Simulation summary

an isolated pair of neutral Y and Pb atoms (lowest electronic state found) was studied in scalar-relativistic r²SCAN, where its energy of the next electron configuration found above the lowest (1.6 Å apart) equals 0.47 eV, its energy of the next electron configuration found above the lowest (1.8 Å apart) equals 0.98 eV, its energy of the next electron configuration found above the lowest (2 Å apart) equals 0.89 eV, its energy of the next electron configuration found above the lowest (2.2 Å apart) equals 0.38 eV, its energy of the next electron configuration found above the lowest (2.4 Å apart) equals 0.10 eV and its energy of the next electron configuration found above the lowest (2.6 Å apart) equals 0.12 eV.
an isolated pair of neutral C and Cd atoms (lowest electronic state found) was studied in scalar-relativistic r²SCAN, where its energy of the next electron configuration found above the lowest (0.15 Å apart) equals 0.71 eV, its energy of the next electron configuration found above the lowest (0.2 Å apart) equals 0.72 eV, its energy of the next electron configuration found above the lowest (0.25 Å apart) equals 0.24 eV, its energy of the next electron configuration found above the lowest (0.3 Å apart) equals 0.42 eV, its energy of the next electron configuration found above the lowest (0.35 Å apart) equals 1 eV and its energy of the next electron configuration found above the lowest (0.5 Å apart) equals 0.42 eV.
Within scalar-relativistic r²SCAN, an isolated Ne⁰–Hf⁰ atom pair (putative electronic ground state) is found to have an energy of the next electron configuration found above the lowest (2 Å apart) of 0.04 eV, an energy of the next electron configuration found above the lowest (2.2 Å apart) of 0.02 eV, an energy of the next electron configuration found above the lowest (2.4 Å apart) of 0.02 eV, an energy of the next electron configuration found above the lowest (2.6 Å apart) of 0.02 eV, an energy of the next electron configuration found above the lowest (2.8 Å apart) of 0.01 eV and an energy of the next electron configuration found above the lowest (3 Å apart) of 0.01 eV.
an isolated N⁰–Tc⁰ atom pair (putative electronic ground state) was studied in scalar-relativistic r²SCAN, where its energy of the next electron configuration found above the lowest (0.15 Å apart) equals 0.17 eV, its energy of the next electron configuration found above the lowest (0.8 Å apart) equals 0.69 eV, its energy of the next electron configuration found above the lowest (0.9 Å apart) equals 0.14 eV, its energy of the next electron configuration found above the lowest (1 Å apart) equals 0.27 eV, its energy of the next electron configuration found above the lowest (1.1 Å apart) equals 0.59 eV and its energy of the next electron configuration found above the lowest (1.2 Å apart) equals 0.33 eV.
an isolated Rb⁰–Os⁰ atom pair (putative electronic ground state) was studied in scalar-relativistic r²SCAN, where its energy of the next electron configuration found above the lowest (0.35 Å apart) equals 0.74 eV, its energy of the next electron configuration found above the lowest (0.4 Å apart) equals 0.38 eV, its energy of the next electron configuration found above the lowest (1 Å apart) equals 0.44 eV, its energy of the next electron configuration found above the lowest (1.4 Å apart) equals 0.35 eV, its energy of the next electron configuration found above the lowest (1.5 Å apart) equals 0.21 eV and its energy of the next electron configuration found above the lowest (1.6 Å apart) equals 0.61 eV.
Within scalar-relativistic r²SCAN, an isolated K⁰–Mo⁰ atom pair (putative electronic ground state) is found to have an energy of the next electron configuration found above the lowest (0.25 Å apart) of 0.32 eV, an energy of the next electron configuration found above the lowest (0.35 Å apart) of 0.39 eV, an energy of the next electron configuration found above the lowest (0.4 Å apart) of 0.75 eV, an energy of the next electron configuration found above the lowest (0.45 Å apart) of 0.25 eV, an energy of the next electron configuration found above the lowest (0.5 Å apart) of 0.97 eV and an energy of the next electron configuration found above the lowest (0.8 Å apart) of 0.01 eV.
an isolated pair of neutral He and Ca atoms (lowest electronic state found) was studied in scalar-relativistic r²SCAN, where its energy of the next electron configuration found above the lowest (0.25 Å apart) equals 0.74 eV, its energy of the next electron configuration found above the lowest (0.3 Å apart) equals 0.89 eV, its energy of the next electron configuration found above the lowest (0.35 Å apart) equals 0.95 eV, its energy of the next electron configuration found above the lowest (0.4 Å apart) equals 0.91 eV, its energy of the next electron configuration found above the lowest (0.45 Å apart) equals 0.78 eV and its energy of the next electron configuration found above the lowest (0.5 Å apart) equals 0.56 eV.
an isolated pair of neutral Mn and Fe atoms (lowest electronic state found) was studied in scalar-relativistic r²SCAN, where its energy of the next electron configuration found above the lowest (0.8 Å apart) equals 0.14 eV, its energy of the next electron configuration found above the lowest (0.9 Å apart) equals 0.20 eV, its energy of the next electron configuration found above the lowest (1 Å apart) equals 0.04 eV, its energy of the next electron configuration found above the lowest (1.1 Å apart) equals 0.18 eV, its energy of the next electron configuration found above the lowest (1.2 Å apart) equals 0.33 eV and its energy of the next electron configuration found above the lowest (1.3 Å apart) equals 0.13 eV.
Within scalar-relativistic r²SCAN, an isolated Cr⁰–Fe⁰ atom pair (putative electronic ground state) is found to have an energy of the next electron configuration found above the lowest (1.6 Å apart) of 0.04 eV, an energy of the next electron configuration found above the lowest (1.8 Å apart) of 0.09 eV and an energy of the next electron configuration found above the lowest (2 Å apart) of 0.08 eV.
an isolated pair of neutral Cr and In atoms (lowest electronic state found) was studied in scalar-relativistic r²SCAN, where its energy of the next electron configuration found above the lowest (0.25 Å apart) equals 0.51 eV, its energy of the next electron configuration found above the lowest (0.3 Å apart) equals 0.11 eV, its energy of the next electron configuration found above the lowest (0.5 Å apart) equals 0.08 eV, its energy of the next electron configuration found above the lowest (0.6 Å apart) equals 0.13 eV, its energy of the next electron configuration found above the lowest (0.7 Å apart) equals 0.17 eV and its energy of the next electron configuration found above the lowest (0.8 Å apart) equals 0.38 eV.
an isolated Ne⁰–V⁰ atom pair (putative electronic ground state) was studied in scalar-relativistic r²SCAN, where its energy of the next electron configuration found above the lowest (0.4 Å apart) equals 0.54 eV, its energy of the next electron configuration found above the lowest (0.6 Å apart) equals 0.98 eV, its energy of the next electron configuration found above the lowest (0.7 Å apart) equals 0.24 eV, its energy of the next electron configuration found above the lowest (0.8 Å apart) equals 0.27 eV, its energy of the next electron configuration found above the lowest (0.9 Å apart) equals 0.53 eV and its energy of the next electron configuration found above the lowest (1 Å apart) equals 0.16 eV.
an isolated F⁰–K⁰ atom pair (putative electronic ground state) was studied in scalar-relativistic r²SCAN, where its energy of the next electron configuration found above the lowest (0.45 Å apart) equals 0.46 eV, its energy of the next electron configuration found above the lowest (0.6 Å apart) equals 0.74 eV and its energy of the next electron configuration found above the lowest (0.7 Å apart) equals 0.86 eV.
an isolated Ni⁰–Tl⁰ atom pair (putative electronic ground state) was studied in scalar-relativistic r²SCAN, where its energy of the next electron configuration found above the lowest (2.2 Å apart) equals 0.39 eV.
Within scalar-relativistic r²SCAN, an isolated pair of neutral Be and Na atoms (lowest electronic state found) is found to have an energy of the next electron configuration found above the lowest (0.25 Å apart) of 0.95 eV, an energy of the next electron configuration found above the lowest (0.3 Å apart) of 0.97 eV, an energy of the next electron configuration found above the lowest (0.35 Å apart) of 0.54 eV, an energy of the next electron configuration found above the lowest (0.4 Å apart) of 0.75 eV, an energy of the next electron configuration found above the lowest (0.45 Å apart) of 0.61 eV and an energy of the next electron configuration found above the lowest (0.5 Å apart) of 0.48 eV.
Within scalar-relativistic r²SCAN, an isolated S⁰–Ba⁰ atom pair (putative electronic ground state) is found to have an energy of the next electron configuration found above the lowest (0.3 Å apart) of 0.32 eV, an energy of the next electron configuration found above the lowest (0.35 Å apart) of 1 eV, an energy of the next electron configuration found above the lowest (0.45 Å apart) of 0.18 eV, an energy of the next electron configuration found above the lowest (0.5 Å apart) of 0.95 eV, an energy of the next electron configuration found above the lowest (0.9 Å apart) of 0.09 eV and an energy of the next electron configuration found above the lowest (1 Å apart) of 0.68 eV.
the isolated neutral Cd–Cd diatomic system (putative electronic ground state) was studied in scalar-relativistic r²SCAN, where its energy of the next electron configuration found above the lowest (1.4 Å apart) equals 0.59 eV, its energy of the next electron configuration found above the lowest (1.5 Å apart) equals 0.20 eV, its energy of the next electron configuration found above the lowest (1.6 Å apart) equals 0.13 eV, its energy of the next electron configuration found above the lowest (1.8 Å apart) equals 0.61 eV and its energy of the next electron configuration found above the lowest (2 Å apart) equals 0.98 eV.
an isolated Cl⁰–Pd⁰ atom pair (putative electronic ground state) was studied in scalar-relativistic r²SCAN, where its energy of the next electron configuration found above the lowest (0.25 Å apart) equals 0.52 eV, its energy of the next electron configuration found above the lowest (0.3 Å apart) equals 0.19 eV, its energy of the next electron configuration found above the lowest (0.35 Å apart) equals 0.69 eV, its energy of the next electron configuration found above the lowest (1 Å apart) equals 0.64 eV, its energy of the next electron configuration found above the lowest (1.2 Å apart) equals 0.35 eV and its energy of the next electron configuration found above the lowest (1.3 Å apart) equals 0.51 eV.
an isolated Ca⁰–Tl⁰ atom pair (putative electronic ground state) was studied in scalar-relativistic r²SCAN, where its energy of the next electron configuration found above the lowest (1.5 Å apart) equals 0.23 eV, its energy of the next electron configuration found above the lowest (1.6 Å apart) equals 0.37 eV, its energy of the next electron configuration found above the lowest (1.8 Å apart) equals 0.62 eV, its energy of the next electron configuration found above the lowest (2 Å apart) equals 0.90 eV, its energy of the next electron configuration found above the lowest (2.2 Å apart) equals 0.95 eV and its energy of the next electron configuration found above the lowest (2.4 Å apart) equals 0.55 eV.
Within scalar-relativistic r²SCAN, an isolated Nb⁰–Os⁰ atom pair (putative electronic ground state) is found to have an energy of the next electron configuration found above the lowest (1.1 Å apart) of 0.15 eV, an energy of the next electron configuration found above the lowest (1.2 Å apart) of 0.03 eV, an energy of the next electron configuration found above the lowest (1.3 Å apart) of 0.25 eV, an energy of the next electron configuration found above the lowest (1.4 Å apart) of 0.50 eV, an energy of the next electron configuration found above the lowest (1.5 Å apart) of 0.71 eV and an energy of the next electron configuration found above the lowest (1.6 Å apart) of 0.52 eV.
Within scalar-relativistic r²SCAN, an isolated Zn⁰–Bi⁰ atom pair (putative electronic ground state) is found to have an energy of the next electron configuration found above the lowest (2.8 Å apart) of 0.76 eV.
Within scalar-relativistic r²SCAN, an isolated Cl⁰–W⁰ atom pair (putative electronic ground state) is found to have an energy of the next electron configuration found above the lowest (0.4 Å apart) of 0.17 eV, an energy of the next electron configuration found above the lowest (0.45 Å apart) of 0.41 eV, an energy of the next electron configuration found above the lowest (0.5 Å apart) of 0.16 eV, an energy of the next electron configuration found above the lowest (0.6 Å apart) of 0.60 eV, an energy of the next electron configuration found above the lowest (0.7 Å apart) of 0.90 eV and an energy of the next electron configuration found above the lowest (0.8 Å apart) of 0.30 eV.
Within scalar-relativistic r²SCAN, an isolated Na⁰–Tc⁰ atom pair (putative electronic ground state) is found to have an energy of the next electron configuration found above the lowest (0.25 Å apart) of 0.63 eV, an energy of the next electron configuration found above the lowest (0.35 Å apart) of 0.90 eV, an energy of the next electron configuration found above the lowest (0.4 Å apart) of 0.10 eV, an energy of the next electron configuration found above the lowest (0.5 Å apart) of 1 eV, an energy of the next electron configuration found above the lowest (0.8 Å apart) of 0.66 eV and an energy of the next electron configuration found above the lowest (1.2 Å apart) of 0.06 eV.
Within scalar-relativistic r²SCAN, an isolated Ne⁰–Ti⁰ atom pair (putative electronic ground state) is found to have an energy of the next electron configuration found above the lowest (1.4 Å apart) of 0.03 eV, an energy of the next electron configuration found above the lowest (1.5 Å apart) of 0.04 eV, an energy of the next electron configuration found above the lowest (1.6 Å apart) of 0.03 eV, an energy of the next electron configuration found above the lowest (1.8 Å apart) of 0.14 eV, an energy of the next electron configuration found above the lowest (2 Å apart) of 0.20 eV and an energy of the next electron configuration found above the lowest (2.2 Å apart) of 0.16 eV.
Within scalar-relativistic r²SCAN, an isolated pair of neutral Ar and Ru atoms (lowest electronic state found) is found to have an energy of the next electron configuration found above the lowest (0.25 Å apart) of 0.80 eV, an energy of the next electron configuration found above the lowest (0.3 Å apart) of 0.08 eV, an energy of the next electron configuration found above the lowest (0.35 Å apart) of 0.18 eV, an energy of the next electron configuration found above the lowest (0.4 Å apart) of 0.03 eV, an energy of the next electron configuration found above the lowest (0.9 Å apart) of 0.94 eV and an energy of the next electron configuration found above the lowest (1 Å apart) of 0.07 eV.